Simulation summary

| formula | system | method | remark | result |
|---|---|---|---|---|
| F/NH-terminated amorphous Si<sub>3</sub>N<sub>4</sub> (4.3 F nm⁻², 4.3 NH nm⁻²) | reaction Ru(EtCp)2 → Ru(EtCp)* + EtCp* (opening one of the surface's Si-N bonds; Ru(EtCp)2 = bis(ethylcyclopentadienyl)ruthenium), 1.16 nm² supercell | r2SCAN+rVV10 | its edge-sharing tetrahedra may be unusually reactive; one patch of a glass that a learned potential made; the slab has a lower form | length of the Ru-N bond created by the reaction, measured in the product 1.95 Å; length of the C-Si bond created by the reaction, measured in the product 1.89 Å |
| hydroxylated monoclinic ZrO2(-111), with 4.5 bridging OH per nm², carrying the product of O-H* + MoO2(acac)2 → O-MoO2(acac)* + Hacac | H2 adsorbed, 1.33 nm² cell | transition-state theory on r2SCAN+rVV10 | not checked against measurements | activation energy for molecular desorption from the Arrhenius equation at 250 °C 0.08 eV; lg(A/s⁻¹) for desorption of the undissociated molecule, T = 250 °C 13.7; log10 of the molecular desorption rate constant in s⁻¹ at 150 °C 12.7; log10 of the molecular desorption rate constant in s⁻¹ at 250 °C 12.9; log10 of the molecular desorption rate constant in s⁻¹ at 350 °C 13.1; log10 of the molecular desorption rate constant in s⁻¹ at 450 °C 13.1 |